diamond cubic Si (Fd-3m), Ca interstitial (Ca_i), charge 0, spin 1, about C3v symmetry, nucleus: Si with 4 Si at 2.34 to 2.49 Å and 1 Ca at 2.82 Å, 2.82 Å from the atom with the most spin, mean of 3 alike / hybrid DFT (HSE06) (remark: probably depends on the cell's size; the isotropic part lacks core polarization) / isotropic ²⁹Si hyperfine coupling a 2.15 MHz / axial ²⁹Si hyperfine coupling b (A∥ = a + 2b) -0.90 MHz
hafnon (HfSiO4), Hf-site Mn (Mn_Hf), charge +1, spin 2, about Cs symmetry, nucleus: Si with 4 O at 1.59 to 1.64 Å, 2.64 Å from the atom with the most spin / hybrid DFT (HSE06) (remark: the ground state is unsure; the isotropic part lacks core polarization) / isotropic ²⁹Si hyperfine coupling a -4.30 MHz / axial ²⁹Si hyperfine coupling b (A∥ = a + 2b) -0.82 MHz
α-quartz SiO2 (P3_221), Mg-Li pair (Mg_Si–Li_i), charge 0, spin 1/2, about C1 symmetry, nucleus: Si with 4 O at 1.59 to 1.67 Å, 1.67 Å from the atom with the most spin / DD-PBE0 on HSE06 geometries (remark: the isotropic part lacks core polarization) / isotropic ²⁹Si hyperfine coupling a 35.4 MHz / axial ²⁹Si hyperfine coupling b (A∥ = a + 2b) -0.77 MHz
4H-SiC, Si-Si pair (Si_C–Si_C), 4H polytype, charge +1, spin 1/2, on the hexagonal site of C and the hexagonal site of C, about Cs symmetry, nucleus: Si with 2 C at 1.81 Å and 2 Si at 2.17 Å, 2.17 Å from the atom with the most spin / DD-PBE0 on HSE06 geometries (remark: the isotropic part lacks core polarization) / isotropic ²⁹Si hyperfine coupling a -20.5 MHz / axial ²⁹Si hyperfine coupling b (A∥ = a + 2b) -23.2 MHz
beta-Si3N4 (P6_3/m), Hf-Hf pair (Hf_Si–Hf_Si), charge -1, spin 1/2, about C1 symmetry, nucleus: Si with 4 N at 1.67 to 1.76 Å, 2.99 Å from the atom with the most spin / r2SCAN on HSE06 geometries (remark: the isotropic part lacks core polarization) / isotropic ²⁹Si hyperfine coupling a -12.2 MHz / axial ²⁹Si hyperfine coupling b (A∥ = a + 2b) -0.44 MHz